{"compound": "methylated a-SiO2 representing SiOCH, with surface densities of 2.8 nm⁻² for Si-CH3 and 1.4 nm⁻² for OH", "system": "reaction [C4H11O3Si]* + Ru(tmm)(CO)3 → [C4H11O3Si]Ru(tmm)(CO)2* + CO (Ru(tmm)(CO)3 = tricarbonyl(trimethylenemethane)ruthenium) at a full inhibitor layer of butyltrihydroxysilane (bound by Si(nBu)(OH)3 → SiC4H11O3* + H*; 2.8 per nm²), less one molecule per cell,, 1.45 nm² supercell", "method": "r2SCAN+rVV10", "remark": "not checked against measurements; an unconfirmed saddle; one patch of a glass that a learned potential made; the slab may have a lower form", "transition-state energy (relative to the separated reactants) [eV]": 1.22, "activation barrier (from the adsorbed state) [eV]": 2.03}
{"compound": "W(110) (clean surface)", "system": "reaction MoCl5 → MoCl4* + Cl* at a full inhibitor layer of p-toluidine (bound by toluidine → C7H8N* + ½ H2; 2.0 per nm²), less one molecule per cell,, 1.48 nm² supercell", "method": "rev-vdW-DF2//r2SCAN+rVV10", "remark": "not checked against measurements; from a constrained structure, not a true saddle", "transition-state energy (relative to the separated reactants) [eV]": -6.93, "activation barrier (from the adsorbed state) [eV]": 0.15, "shift of the transition-state energy by the inhibitor (inhibited less uninhibited surface, each at its best site) [eV]": -0.79}
{"compound": "(10-10)-oriented β-Si3N4 covered by NH2 and NH species at respective areal densities of 4.5 and 4.5 per nm²", "system": "etch step (*N)3Si(NH2) + HF(g) + HF(g) → (*N)2SiF(NH2) + *NH + HF(g) (HF breaking the Si-N back bond, with a second HF as the proton's relay), 1.32 nm² surface cell", "method": "rev-vdW-DF2//r2SCAN+rVV10", "remark": "r2SCAN+rVV10 missed its lab check on barriers; a higher saddle may lie on the way; a lower path may exist; the saddle covers only a later part of the step", "transition-state energy (relative to the separated reactants) [eV]": 0.05}
{"compound": "amorphous HfO2 with 6.7 OH per nm²", "system": "reaction O-H* + MoO2Cl2 → O-MoO2Cl* + HCl at a full inhibitor layer of acetylacetone (enol) (bound by Hacac + OH* → C5H7O2* + H2O; 3.3 per nm²), less one molecule per cell,, 1.19 nm² cell", "method": "ωB97M-V//r2SCAN+rVV10", "remark": "not checked against measurements; from a constrained structure, not a true saddle; one patch of a glass that a learned potential made; the products lie above the transition state", "transition-state energy (relative to the separated reactants) [eV]": -0.77, "shift of the transition-state energy by the inhibitor (inhibited less uninhibited surface, each at its best site) [eV]": 0.32}
{"compound": "Cu(111) (clean surface)", "system": "reaction [C5HF6O2]* + HfCp(NMe2)3 → NMe2* + [C5HF6O2]Hf(C5H5)(NMe2)2* (HfCp(NMe2)3 = (cyclopentadienyl)tris(dimethylamido)hafnium) at a full inhibitor layer of hexafluoroacetylacetone (enol) (bound by Hhfac → C5HO2F6* + ½ H2; 2.7 per nm²), less one molecule per cell,, 1.48 nm² supercell", "method": "r2SCAN+rVV10", "remark": "not checked against measurements", "transition-state energy (relative to the separated reactants) [eV]": 0.00, "activation barrier (from the adsorbed state) [eV]": 1.24, "reaction energy (from the separated reactants to the adsorbed products) [eV]": -0.67}
{"compound": "a-Al2O3 with an OH site density of 7.2 sites/nm²", "system": "reaction O-H* + MoOCl4 → O-MoOCl3* + HCl at a full inhibitor layer of bis(dimethylamino)dimethylsilane (bound by SiMe2(NMe2)2 + H* → SiC4H12N* + C2H7N; 1.8 per nm²), less one molecule per cell,, 1.11 nm² supercell", "method": "HSE06-D3(BJ)//r2SCAN+rVV10", "remark": "not checked against measurements; one patch of a glass that a learned potential made; the slab has a lower form", "transition-state energy (relative to the separated reactants) [eV]": -1.03, "activation barrier (from the adsorbed state) [eV]": 0.29, "shift of the transition-state energy by the inhibitor (inhibited less uninhibited surface, each at its best site) [eV]": 0.35}
{"compound": "Cu2O(100) model of the Cu native oxide, with 5.6 bridging OH sites per nm²", "system": "reaction Hf(OiPr)4 → Hf(OiPr)3* + OiPr* (with further changes of bonds; Hf(OiPr)4 = tetraisopropoxohafnium), 1.43 nm² supercell", "method": "r2SCAN+rVV10", "remark": "this method missed its lab check on barriers; a lower path may exist; crowded by its periodic images", "transition-state energy (relative to the separated reactants) [eV]": -0.87}
{"compound": "Mo(110) (clean surface)", "system": "reaction [O]* + Ru(tmm)(CO)3 → [O]Ru(tmm)(CO)2* + CO (Ru(tmm)(CO)3 = tricarbonyl(trimethylenemethane)ruthenium) at a full inhibitor layer of acetic acid (bound by AcOH → C2H3O* + O* + ½ H2; 3.9 per nm²), 1.54 nm² supercell", "method": "r2SCAN+rVV10", "remark": "not checked against measurements; the top may be a constrained point on the way into the layer", "transition-state energy (relative to the separated reactants) [eV]": 0.95}
{"compound": "Ru(0001) (clean surface)", "system": "reaction AlMe2(OiPr) → AlMe(OiPr)* + Me* (AlMe2(OiPr) = isopropoxodimethylaluminium) at a full inhibitor layer of acetylacetone (enol) (bound by Hacac → C5H7O2* + ½ H2; 2.5 per nm²), 1.57 nm² supercell", "method": "r2SCAN+rVV10", "remark": "not checked against measurements; the inhibitors move aside, over an unknown barrier", "transition-state energy (relative to the separated reactants) [eV]": -0.41, "activation barrier (from the adsorbed state) [eV]": 1.10, "reaction energy (from the separated reactants to the adsorbed products) [eV]": -0.93}